Simulation summary

We ran r2SCAN+rVV10 with HSE06 band edges on titanium trialuminide (112)/calcium molybdate (001) (remark: this method failed a lab check: a barrier's change between two metals on one substrate) and found that its Schottky barrier to the conduction band is 0.650 eV and its Schottky barrier to the valence band is 4.17 eV.
We ran r2SCAN+rVV10 on single-layer MoSi2N4/cobalt disilicide (111) and found that its energy per unit area to separate the interface into unrelaxed slabs is 0.328 J m⁻², its out-of-plane spacing between the 2D layer and the electrode is 3.36 Å, its contact work function is 5.14 eV and its VL shift on addition of the two-dimensional layer is -0.372 eV.